Relaxed structures from a DFT study of the ligand transfer F* + SiCl2(CH3)2 → Cl* + SiFCl(CH3)2, which hands Cl to a top Hf atom (originally bonded to 6 F) on HfF4(-111)

They can include metastable forms and reference structures, such as a clean host or a free molecule. Learned potentials proposed many of the starting structures, and made any amorphous part.

A slab (C2Cl2F156H6Hf39Si), relaxed in r2SCAN+rVV10 with the first 69 atoms held:
206
Lattice="12.5099 0 0 -5.5877 14.193 0 0 0 32.5" pbc="T T F"
F 2.806 2.562 6
F 9.289 7.303 6.003
F 3.25 12.025 6.001
F 7.399 2.317 6.46
F 1.357 7.042 6.458
F 7.832 11.774 6.458
F 9.179 4.508 6.99
F 3.135 9.234 7.002
F -2.896 13.965 7
Hf 2.873 1.562 7.592
Hf 9.352 6.297 7.591
Hf 3.318 11.026 7.593
F 4.962 1.694 7.654
F -1.068 6.424 7.657
F 5.406 11.157 7.656
F 10.967 2.08 7.878
F 4.935 6.812 7.878
F -1.099 11.543 7.879
F 0.926 1.595 8.066
F 7.404 6.326 8.066
F 1.37 11.058 8.068
Hf 6.797 2.468 8.224
Hf 0.766 7.2 8.225
Hf 7.242 11.93 8.226
F 5.95 4.295 8.403
F -0.084 9.026 8.404
F 6.392 13.757 8.407
F 2.838 3.26 8.813
F 9.318 7.992 8.816
F 3.283 12.723 8.813
F 7.476 0.687 8.967
F 1.449 5.42 8.967
F 7.925 10.15 8.967
F 8.323 3.148 9.326
F 2.291 7.88 9.329
F -3.742 12.61 9.329
F 3.163 0.768 9.55
Hf 11.789 1.54 9.489
F 9.638 5.498 9.549
Hf 5.758 6.271 9.489
Hf -0.275 11.001 9.49
F 3.607 10.232 9.551
F 9.937 0.584 9.859
F 3.909 5.311 9.859
F -2.126 10.045 9.86
F 5.786 2.323 10.029
F 0.604 3.093 10.028
F -0.245 7.053 10.029
F 7.082 7.824 10.027
F 6.231 11.78 10.029
F 1.05 12.554 10.03
F 10.603 3.17 10.136
F 4.571 7.9 10.135
F -1.461 12.632 10.136
F 0.861 0.434 10.394
F 7.336 5.162 10.395
F 1.303 9.893 10.395
Hf 2.266 4.192 10.596
Hf 8.743 8.924 10.597
Hf 2.71 13.655 10.597
F 3.833 2.986 11.087
Hf 9.09 4.203 11.057
F -2.197 7.72 11.088
Hf 3.058 8.934 11.057
F 4.281 12.452 11.087
Hf -2.975 13.665 11.057
F 6.87 0.623 11.476
F 0.838 5.354 11.476
F 7.316 10.086 11.477
F 11.545 1.487 11.614
F 5.51 6.218 11.618
F -0.524 10.947 11.613
F 4.399 0.503 11.7
F -1.634 5.232 11.698
F 4.841 9.965 11.698
F 7.499 3.023 11.785
F 1.468 7.752 11.784
F -4.567 12.486 11.785
Hf 5.532 2.194 12.041
Hf -0.498 6.922 12.04
Hf 5.975 11.653 12.04
F 9.23 0.403 12.236
F 3.199 5.134 12.242
F -2.835 9.86 12.241
F 1.704 3.05 12.297
F 8.183 7.781 12.301
F 2.158 12.508 12.302
F 2.078 0.619 12.649
F 9.873 3.014 12.583
F 3.841 7.744 12.583
F -2.192 12.474 12.583
F 8.553 5.346 12.65
F 2.525 10.067 12.662
F -0.563 8.815 12.847
F 5.912 13.546 12.848
F 5.465 4.085 12.856
Hf 10.634 1.263 13.447
F 3.924 2.247 13.426
F -2.106 6.975 13.421
F 4.37 11.707 13.433
Hf 4.602 6.002 13.458
Hf -1.428 10.723 13.45
F 0.117 1.559 13.838
F 6.299 1.577 13.817
F 0.272 6.317 13.821
F 6.593 6.288 13.841
F 0.561 11.023 13.83
F 6.741 11.016 13.804
Hf 2.055 2.115 14.174
Hf 8.535 6.839 14.172
Hf 2.502 11.559 14.187
F 8.714 1.536 14.31
F 2.688 6.274 14.322
F -3.347 11.003 14.31
F 1.417 4.048 14.52
F 7.873 8.765 14.532
F 1.846 13.492 14.533
F 10.743 2.776 14.936
F 4.705 7.524 14.943
F -1.324 12.241 14.935
F 2.683 0.236 14.99
F 9.183 4.966 14.988
F 3.131 9.696 15.025
F 10.762 0.118 15.155
F 4.726 4.849 15.176
F -1.3 9.573 15.161
Hf 7.216 1.136 15.638
Hf 1.19 5.881 15.644
Hf 7.66 10.608 15.629
F 3.462 2.511 15.739
F -2.567 7.246 15.727
F 3.899 11.976 15.749
F 5.32 0.175 15.775
F -0.693 4.899 15.777
F 5.744 9.666 15.787
F 1.03 2.096 16.01
F 7.518 6.799 16.004
F 1.458 11.521 16.009
F 6.013 2.714 16.11
F -0.027 7.45 16.11
F 6.498 12.213 16.052
F 8.715 0.044 16.44
F -3.339 9.497 16.44
F 8.605 2.589 16.538
Hf 10.113 3.951 16.512
F 2.675 4.759 16.456
F 2.569 7.339 16.55
F -3.451 12.043 16.55
Hf -1.966 13.419 16.508
Hf 4.093 8.693 16.558
Hf 4.384 3.821 17.116
Hf -1.654 8.545 17.116
Hf 4.836 13.294 17.102
F 12.16 0.197 17.349
F 0.082 9.645 17.347
F 11.391 2.593 17.438
F 6.129 4.9 17.357
F 5.348 7.274 17.403
F -0.69 12.054 17.434
F 2.103 0.242 17.461
F 8.594 4.957 17.462
F 2.587 9.733 17.517
F 6.871 0.852 17.641
F 0.852 5.62 17.643
F 7.315 10.293 17.603
F 4.359 0.165 18.145
Hf 0.788 1.801 18.063
F 2.605 2.712 18.083
F -1.651 4.906 18.136
Hf 7.268 6.521 18.054
F 9.102 7.429 18.066
Hf 1.208 11.269 18.068
F 2.955 12.244 18.079
F 4.87 9.539 18.236
F 5.489 11.931 18.454
F 9.998 0.236 18.566
F 5.181 2.57 18.624
F 3.955 4.962 18.574
F -0.842 7.314 18.636
F -2.094 9.685 18.583
F 6.893 8.276 19.145
F 0.413 3.581 19.219
F 0.795 13.03 19.261
Hf 5.883 0.819 19.473
Hf -0.136 5.556 19.474
Hf 6.441 10.317 19.487
F 0.772 0.942 19.733
F 7.248 5.651 19.717
F 1.115 10.392 19.73
F 7.647 11.762 19.806
H -2.468 11.966 20.208
F 7.373 1.516 20.379
F 1.354 6.264 20.375
F 5.132 10.443 20.836
F 4.642 0.62 20.885
F -1.374 5.362 20.88
H -1.38 10.742 20.902
C -2.035 11.582 21.132
Cl 8.078 9.412 21.453
H -1.446 12.373 21.604
H -4.984 12.899 21.942
Si -3.367 11.091 22.298
C -4.592 12.364 22.807
H 7.093 11.919 23.364
H -4.087 13.081 23.46
Cl -2.54 10.226 23.959

A slab (C2Cl2F156H6Hf39Si), relaxed in r2SCAN+rVV10 with the first 69 atoms held:
206
Lattice="12.5099 0 0 -5.5877 14.193 0 0 0 32.5" pbc="T T F"
F 2.806 2.562 6
F 9.289 7.303 6.003
F 3.25 12.025 6.001
F 7.399 2.317 6.46
F 1.357 7.042 6.458
F 7.832 11.774 6.458
F 9.179 4.508 6.99
F 3.135 9.234 7.002
F -2.896 13.965 7
Hf 2.873 1.562 7.592
Hf 9.352 6.297 7.591
Hf 3.318 11.026 7.593
F 4.962 1.694 7.654
F -1.068 6.424 7.657
F 5.406 11.157 7.656
F 10.967 2.08 7.878
F 4.935 6.812 7.878
F -1.099 11.543 7.879
F 0.926 1.595 8.066
F 7.404 6.326 8.066
F 1.37 11.058 8.068
Hf 6.797 2.468 8.224
Hf 0.766 7.2 8.225
Hf 7.242 11.93 8.226
F 5.95 4.295 8.403
F -0.084 9.026 8.404
F 6.392 13.757 8.407
F 2.838 3.26 8.813
F 9.318 7.992 8.816
F 3.283 12.723 8.813
F 7.476 0.687 8.967
F 1.449 5.42 8.967
F 7.925 10.15 8.967
F 8.323 3.148 9.326
F 2.291 7.88 9.329
F -3.742 12.61 9.329
F 3.163 0.768 9.55
Hf 11.789 1.54 9.489
F 9.638 5.498 9.549
Hf 5.758 6.271 9.489
Hf -0.275 11.001 9.49
F 3.607 10.232 9.551
F 9.937 0.584 9.859
F 3.909 5.311 9.859
F -2.126 10.045 9.86
F 5.786 2.323 10.029
F 0.604 3.093 10.028
F -0.245 7.053 10.029
F 7.082 7.824 10.027
F 6.231 11.78 10.029
F 1.05 12.554 10.03
F 10.603 3.17 10.136
F 4.571 7.9 10.135
F -1.461 12.632 10.136
F 0.861 0.434 10.394
F 7.336 5.162 10.395
F 1.303 9.893 10.395
Hf 2.266 4.192 10.596
Hf 8.743 8.924 10.597
Hf 2.71 13.655 10.597
F 3.833 2.986 11.087
Hf 9.09 4.203 11.057
F -2.197 7.72 11.088
Hf 3.058 8.934 11.057
F 4.281 12.452 11.087
Hf -2.975 13.665 11.057
F 6.87 0.623 11.476
F 0.838 5.354 11.476
F 7.316 10.086 11.477
F 11.544 1.487 11.614
F 5.51 6.218 11.618
F -0.524 10.948 11.615
F 4.4 0.503 11.7
F -1.634 5.233 11.698
F 4.841 9.965 11.698
F 7.499 3.024 11.785
F 1.467 7.753 11.783
F -4.566 12.485 11.785
Hf 5.532 2.194 12.041
Hf -0.498 6.922 12.04
Hf 5.976 11.652 12.041
F 9.23 0.402 12.236
F 3.199 5.134 12.242
F -2.836 9.861 12.241
F 1.704 3.051 12.298
F 8.181 7.779 12.297
F 2.157 12.506 12.303
F 2.078 0.62 12.647
F 9.873 3.014 12.583
F 8.551 5.346 12.649
F 3.839 7.743 12.581
F -2.192 12.474 12.584
F 2.526 10.066 12.664
F -0.565 8.815 12.849
F 5.913 13.545 12.848
F 5.465 4.086 12.857
Hf 10.635 1.261 13.448
F 3.924 2.247 13.426
F -2.106 6.975 13.419
F 4.371 11.707 13.434
Hf 4.602 6.003 13.458
Hf -1.429 10.724 13.45
F 0.118 1.558 13.837
F 6.301 1.576 13.816
F 0.272 6.317 13.82
F 6.592 6.29 13.839
F 0.561 11.015 13.833
F 6.741 11.017 13.808
Hf 2.055 2.114 14.174
Hf 8.534 6.839 14.169
Hf 2.502 11.559 14.188
F 8.716 1.536 14.309
F 2.688 6.273 14.321
F -3.347 11.004 14.315
F 1.415 4.048 14.52
F 7.888 8.768 14.527
F 1.849 13.491 14.533
F 10.745 2.776 14.935
F 4.703 7.529 14.938
F -1.319 12.239 14.936
F 2.689 0.236 14.984
F 9.182 4.965 14.986
F 3.137 9.7 15.029
F 10.762 0.118 15.155
F 4.728 4.852 15.177
F -1.312 9.569 15.162
Hf 7.218 1.137 15.638
Hf 1.19 5.879 15.643
Hf 7.662 10.611 15.636
F 3.462 2.511 15.739
F -2.566 7.239 15.723
F 5.323 0.175 15.771
F -0.695 4.901 15.778
F 5.77 9.648 15.802
F 3.898 11.975 15.753
F 1.031 2.094 16.008
F 7.515 6.804 16.001
F 1.456 11.521 16.011
F 6.015 2.715 16.107
F -0.03 7.449 16.107
F 6.491 12.213 16.055
F 8.717 0.042 16.442
F 8.607 2.587 16.536
Hf 10.113 3.951 16.511
F 2.676 4.76 16.453
F 2.563 7.34 16.547
F -3.35 9.487 16.454
F -3.442 12.046 16.547
Hf -1.961 13.425 16.507
Hf 4.092 8.69 16.56
Hf 4.384 3.822 17.117
Hf -1.656 8.535 17.106
Hf 4.836 13.291 17.109
F 0.071 9.646 17.343
F 12.159 0.198 17.35
F 11.393 2.596 17.439
F 6.131 4.897 17.36
F 5.328 7.261 17.401
F -0.691 12.053 17.438
F 2.106 0.246 17.452
F 8.593 4.954 17.458
F 2.575 9.722 17.526
F 6.871 0.853 17.637
F 0.852 5.615 17.645
F 7.341 10.359 17.628
Hf 7.267 6.52 18.049
F 4.364 0.17 18.141
Hf 0.789 1.8 18.064
F 2.601 2.72 18.081
F -1.653 4.904 18.139
F 9.113 7.416 18.062
Hf 1.205 11.266 18.068
F 2.954 12.235 18.085
F 4.873 9.56 18.211
F 5.485 11.941 18.481
F 9.995 0.237 18.569
F 5.179 2.573 18.621
F 3.952 4.963 18.572
F -0.833 7.31 18.621
F -2.094 9.664 18.593
F 6.89 8.288 19.085
F 0.406 3.578 19.234
F 0.8 13.034 19.259
Hf 5.887 0.824 19.474
Hf -0.138 5.552 19.475
Hf 6.44 10.324 19.502
F 0.795 0.933 19.724
F 7.255 5.665 19.719
F 1.067 10.4 19.736
H -2.219 11.552 19.981
F 7.578 11.767 19.954
F 7.382 1.536 20.36
F 1.335 6.288 20.381
H -1.143 8.688 20.688
F 5.126 10.273 20.847
F 4.653 0.635 20.886
F -1.4 5.43 20.87
C -2.215 11.754 21.053
H -1.223 12.112 21.345
H -2.945 12.53 21.277
Cl 8.143 9.263 21.406
C -1.271 8.866 21.757
Si -2.517 10.2 21.984
H -1.576 7.941 22.247
H -0.31 9.186 22.167
Cl -2.792 10.602 23.968

A slab (C2Cl2F156H6Hf39Si), relaxed in r2SCAN+rVV10 with the first 69 atoms held:
206
Lattice="12.5099 0 0 -5.5877 14.193 0 0 0 32.5" pbc="T T F"
F 2.806 2.562 6
F 9.289 7.303 6.003
F 3.25 12.025 6.001
F 7.399 2.317 6.46
F 1.357 7.042 6.458
F 7.832 11.774 6.458
F 9.179 4.508 6.99
F 3.135 9.234 7.002
F -2.896 13.965 7
Hf 2.873 1.562 7.592
Hf 9.352 6.297 7.591
Hf 3.318 11.026 7.593
F 4.962 1.694 7.654
F -1.068 6.424 7.657
F 5.406 11.157 7.656
F 10.967 2.08 7.878
F 4.935 6.812 7.878
F -1.099 11.543 7.879
F 0.926 1.595 8.066
F 7.404 6.326 8.066
F 1.37 11.058 8.068
Hf 6.797 2.468 8.224
Hf 0.766 7.2 8.225
Hf 7.242 11.93 8.226
F 5.95 4.295 8.403
F -0.084 9.026 8.404
F 6.392 13.757 8.407
F 2.838 3.26 8.813
F 9.318 7.992 8.816
F 3.283 12.723 8.813
F 7.476 0.687 8.967
F 1.449 5.42 8.967
F 7.925 10.15 8.967
F 8.323 3.148 9.326
F 2.291 7.88 9.329
F -3.742 12.61 9.329
F 3.163 0.768 9.55
Hf 11.789 1.54 9.489
F 9.638 5.498 9.549
Hf 5.758 6.271 9.489
Hf -0.275 11.001 9.49
F 3.607 10.232 9.551
F 9.937 0.584 9.859
F 3.909 5.311 9.859
F -2.126 10.045 9.86
F 5.786 2.323 10.029
F 0.604 3.093 10.028
F -0.245 7.053 10.029
F 7.082 7.824 10.027
F 6.231 11.78 10.029
F 1.05 12.554 10.03
F 10.603 3.17 10.136
F 4.571 7.9 10.135
F -1.461 12.632 10.136
F 0.861 0.434 10.394
F 7.336 5.162 10.395
F 1.303 9.893 10.395
Hf 2.266 4.192 10.596
Hf 8.743 8.924 10.597
Hf 2.71 13.655 10.597
F 3.833 2.986 11.087
Hf 9.09 4.203 11.057
F -2.197 7.72 11.088
Hf 3.058 8.934 11.057
F 4.281 12.452 11.087
Hf -2.975 13.665 11.057
F 6.87 0.623 11.476
F 0.838 5.354 11.476
F 7.316 10.086 11.477
F 11.547 1.484 11.616
F 5.512 6.22 11.616
F -0.528 10.943 11.619
F 4.4 0.501 11.699
F -1.632 5.232 11.697
F 4.843 9.963 11.702
F 7.499 3.022 11.784
F 1.459 7.759 11.784
F -4.57 12.488 11.787
Hf 5.533 2.193 12.038
Hf -0.501 6.923 12.04
Hf 5.978 11.65 12.046
F 9.232 0.4 12.238
F 3.199 5.13 12.239
F -2.841 9.863 12.246
F 1.704 3.048 12.297
F 8.181 7.779 12.295
F 2.151 12.505 12.298
F 2.08 0.618 12.649
F 9.874 3.01 12.58
F 8.554 5.348 12.646
F 3.83 7.736 12.572
F -2.197 12.47 12.585
F 2.523 10.071 12.657
F 5.466 4.084 12.852
F -0.573 8.814 12.864
F 5.91 13.545 12.86
Hf 10.639 1.261 13.449
F 3.928 2.245 13.424
F -2.108 6.971 13.421
F 4.368 11.709 13.429
Hf 4.603 6 13.452
Hf -1.437 10.721 13.458
F 0.122 1.553 13.84
F 6.305 1.577 13.812
F 0.273 6.318 13.819
F 6.594 6.283 13.84
F 0.557 11.008 13.842
F 6.741 11.027 13.822
Hf 2.059 2.114 14.17
Hf 8.532 6.846 14.173
Hf 2.499 11.563 14.181
F 8.722 1.534 14.307
F 2.688 6.265 14.316
F -3.353 11.005 14.335
F 1.413 4.042 14.522
F 7.892 8.775 14.52
F 1.853 13.498 14.519
F 10.748 2.78 14.927
F 4.703 7.539 14.908
F -1.318 12.245 14.935
F 2.693 0.238 14.991
F 9.182 4.967 14.98
F 3.142 9.703 15.009
F 10.77 0.132 15.179
F 4.726 4.853 15.17
F -1.337 9.58 15.183
Hf 7.223 1.141 15.631
Hf 1.185 5.881 15.641
F 3.461 2.515 15.734
F -2.575 7.245 15.728
Hf 7.658 10.61 15.664
F 3.909 11.972 15.747
F 5.335 0.173 15.77
F -0.695 4.9 15.771
F 5.792 9.634 15.81
F 1.031 2.087 16.009
F 7.508 6.812 16.004
F 1.469 11.539 16.008
F 6.014 2.715 16.094
F -0.041 7.446 16.112
F 6.486 12.222 16.071
F 8.708 0.026 16.441
F 8.614 2.582 16.53
Hf 10.111 3.957 16.504
F 2.676 4.764 16.452
F 2.547 7.341 16.528
Hf 4.084 8.679 16.535
F -3.395 9.463 16.483
Hf -1.95 13.424 16.509
F -3.432 12.047 16.563
Hf 4.389 3.828 17.108
Hf -1.665 8.542 17.127
Hf 4.83 13.288 17.111
F 6.133 4.896 17.34
F 0.086 9.647 17.339
F 12.163 0.192 17.395
F 11.395 2.593 17.429
F 8.597 4.955 17.443
F 5.288 7.24 17.367
F -0.674 12.066 17.437
F 2.113 0.246 17.462
F 2.571 9.717 17.498
F 6.886 0.878 17.634
F 0.849 5.614 17.64
F 7.333 10.432 17.683
Hf 0.791 1.818 18.048
F 4.382 0.195 18.133
F 2.608 2.72 18.073
F -1.649 4.904 18.132
Hf 7.256 6.519 18.052
F 9.102 7.419 18.078
Hf 1.215 11.259 18.064
F 2.989 12.215 18.085
F 4.858 9.575 18.165
F 5.536 11.974 18.528
F 9.981 0.237 18.569
F 5.198 2.588 18.617
F 3.959 4.961 18.57
F -0.842 7.318 18.645
F -2.067 9.724 18.561
F 6.798 8.235 19.072
F 0.413 3.578 19.212
F 0.814 13.049 19.248
Hf 5.913 0.842 19.464
Hf -0.138 5.56 19.474
Hf 6.356 10.27 19.535
F 0.854 0.964 19.732
F 7.263 5.613 19.694
F 1.139 10.409 19.735
H -2.86 13.31 19.781
H -2.818 11.516 19.91
F 7.426 1.512 20.348
F 1.362 6.246 20.371
F 8.042 10.031 20.357
C -2.696 12.457 20.443
F 5.087 9.77 20.83
H -1.675 12.51 20.828
F 4.678 0.73 20.896
F -1.355 5.321 20.889
Cl 6.652 12.487 21.098
Si -3.849 12.615 21.868
H 1.565 0.851 22.052
C 1.763 0.036 22.747
H 2.755 0.184 23.182
Cl -3.641 11.096 23.208
H 1.027 0.059 23.551

A slab (C2Cl2F156H6Hf39Si), relaxed in r2SCAN+rVV10 with the first 69 atoms held:
206
Lattice="12.5099 0 0 -5.5877 14.193 0 0 0 32.5" pbc="T T F"
F 2.806 2.562 6
F 9.289 7.303 6.003
F 3.25 12.025 6.001
F 7.399 2.317 6.46
F 1.357 7.042 6.458
F 7.832 11.774 6.458
F 9.179 4.508 6.99
F 3.135 9.234 7.002
F -2.896 13.965 7
Hf 2.873 1.562 7.592
Hf 9.352 6.297 7.591
Hf 3.318 11.026 7.593
F 4.962 1.694 7.654
F -1.068 6.424 7.657
F 5.406 11.157 7.656
F 10.967 2.08 7.878
F 4.935 6.812 7.878
F -1.099 11.543 7.879
F 0.926 1.595 8.066
F 7.404 6.326 8.066
F 1.37 11.058 8.068
Hf 6.797 2.468 8.224
Hf 0.766 7.2 8.225
Hf 7.242 11.93 8.226
F 5.95 4.295 8.403
F -0.084 9.026 8.404
F 6.392 13.757 8.407
F 2.838 3.26 8.813
F 9.318 7.992 8.816
F 3.283 12.723 8.813
F 7.476 0.687 8.967
F 1.449 5.42 8.967
F 7.925 10.15 8.967
F 8.323 3.148 9.326
F 2.291 7.88 9.329
F -3.742 12.61 9.329
F 3.163 0.768 9.55
Hf 11.789 1.54 9.489
F 9.638 5.498 9.549
Hf 5.758 6.271 9.489
Hf -0.275 11.001 9.49
F 3.607 10.232 9.551
F 9.937 0.584 9.859
F 3.909 5.311 9.859
F -2.126 10.045 9.86
F 5.786 2.323 10.029
F 0.604 3.093 10.028
F -0.245 7.053 10.029
F 7.082 7.824 10.027
F 6.231 11.78 10.029
F 1.05 12.554 10.03
F 10.603 3.17 10.136
F 4.571 7.9 10.135
F -1.461 12.632 10.136
F 0.861 0.434 10.394
F 7.336 5.162 10.395
F 1.303 9.893 10.395
Hf 2.266 4.192 10.596
Hf 8.743 8.924 10.597
Hf 2.71 13.655 10.597
F 3.833 2.986 11.087
Hf 9.09 4.203 11.057
F -2.197 7.72 11.088
Hf 3.058 8.934 11.057
F 4.281 12.452 11.087
Hf -2.975 13.665 11.057
F 6.87 0.623 11.476
F 0.838 5.354 11.476
F 7.316 10.086 11.477
F 11.544 1.486 11.615
F 5.51 6.214 11.617
F -0.526 10.946 11.618
F 4.4 0.501 11.699
F -1.632 5.232 11.695
F 4.842 9.963 11.698
F 7.496 3.025 11.785
F 1.464 7.755 11.784
F -4.568 12.487 11.785
Hf 5.531 2.192 12.041
Hf -0.499 6.923 12.039
Hf 5.977 11.651 12.043
F 9.228 0.402 12.238
F 3.199 5.13 12.241
F -2.838 9.863 12.243
F 1.704 3.044 12.294
F 8.183 7.781 12.298
F 2.153 12.503 12.295
F 9.871 3.013 12.582
F 8.554 5.346 12.65
F 3.838 7.737 12.579
F -2.195 12.472 12.585
F 2.078 0.614 12.652
F 2.523 10.07 12.657
F 5.463 4.084 12.864
F -0.57 8.814 12.858
F 5.909 13.546 12.855
Hf 10.633 1.263 13.449
F 3.922 2.245 13.423
F -2.104 6.969 13.418
F 4.368 11.705 13.426
Hf 4.604 5.995 13.456
Hf -1.434 10.725 13.456
F 0.116 1.552 13.841
F 6.296 1.58 13.818
F 0.274 6.319 13.819
F 6.595 6.289 13.838
F 0.558 11.011 13.841
F 6.745 11.014 13.807
Hf 2.055 2.111 14.175
Hf 8.537 6.845 14.169
Hf 2.5 11.566 14.181
F 8.712 1.539 14.312
F 2.69 6.265 14.318
F -3.349 10.998 14.327
F 1.411 4.045 14.509
F 7.888 8.769 14.533
F 1.841 13.497 14.512
F 10.745 2.782 14.932
F 4.707 7.524 14.93
F -1.323 12.244 14.939
F 2.69 0.237 14.998
F 9.184 4.971 14.992
F 3.13 9.695 15.01
F 10.746 0.127 15.165
F 4.733 4.861 15.191
F -1.326 9.578 15.175
Hf 7.213 1.138 15.639
Hf 1.187 5.876 15.638
F 3.468 2.513 15.734
F -2.571 7.258 15.72
Hf 7.653 10.613 15.652
F 3.909 11.97 15.739
F 5.326 0.175 15.78
F -0.692 4.9 15.778
F 5.757 9.652 15.781
F 1.035 2.1 16.008
F 7.514 6.8 16.001
F 1.472 11.539 16.01
F 6.491 12.227 16.034
F 6.018 2.727 16.108
F -0.029 7.45 16.109
F 8.685 0.01 16.438
F 2.664 4.745 16.447
F 8.618 2.579 16.54
Hf 10.113 3.951 16.512
F 2.57 7.327 16.538
Hf 4.085 8.686 16.532
F -3.376 9.486 16.488
Hf -1.961 13.416 16.52
F -3.448 12.044 16.557
Hf 4.378 3.819 17.122
Hf -1.652 8.549 17.118
Hf 4.832 13.294 17.103
F 12.158 0.207 17.341
F 0.084 9.656 17.339
F 11.399 2.604 17.437
F 6.127 4.902 17.395
F 5.341 7.279 17.403
F -0.673 12.061 17.437
F 2.105 0.243 17.468
F 8.586 4.949 17.463
F 2.572 9.712 17.494
F 6.876 0.887 17.643
F 0.858 5.63 17.643
F 7.272 10.367 17.636
Hf 7.272 6.526 18.041
F 4.369 0.173 18.145
Hf 0.789 1.801 18.061
F 2.611 2.713 18.08
F -1.653 4.917 18.133
F 9.125 7.406 18.065
Hf 1.229 11.267 18.067
F 3.013 12.204 18.081
F 4.852 9.566 18.189
F 9.981 0.267 18.538
F 5.587 12.005 18.488
F 5.177 2.578 18.632
F 3.934 4.975 18.564
F -0.831 7.32 18.64
F -2.071 9.684 18.592
F 6.929 8.32 19.075
F 0.423 3.591 19.213
F 0.841 13.043 19.236
Hf 5.892 0.824 19.477
Hf -0.13 5.559 19.468
Hf 6.346 10.307 19.518
F 0.75 0.958 19.734
F 7.295 5.726 19.745
F 1.138 10.39 19.724
Cl -4.405 11.689 20.246
F 7.373 1.547 20.379
F 1.342 6.273 20.394
F 4.863 10.627 20.631
H -2.721 8.943 20.778
F 4.654 0.618 20.883
F -1.379 5.361 20.87
H 9.203 7.262 20.859
C -3.051 8.145 21.447
F 6.863 9.209 21.394
H -2.219 7.872 22.1
Si 8.032 8.677 22.464
H -3.781 10.915 23.144
Cl 7.122 7.094 23.36
C 8.273 10.059 23.644
H 7.318 10.372 24.068
H -3.587 9.746 24.463
